Computed values

Q: What does SevenNet-l3i5 (machine-learned potential) give for Ge<sub>2</sub>ZrTiO<sub>6</sub> (P4mm)?
A: The average volume per atom is 14 Å³ per atom.